DFT results

* amorphous InGaZnO₄ quenched at 3 K/ps, Ga atom (bonded to 4 O; 3.10 Å from the defect) at interstitial H (charge +1; as a hydroxyl; nearest metals Zn at 2.4 Å, In at 2.6 Å, In at 2.7 Å, Zn at 2.9 Å and Zn at 3.0 Å): HSE06 on r2SCAN geometries (remark: such values missed their lab check; a learned potential made the glass) nuclear quadrupole coupling constant C_Q of ⁷¹Ga 13.4 MHz